DFT results

When YLuB₂ in #2 is calculated with PET-OMAD-S (machine-learned potential), the volume per atom is 16.6 Å³/atom.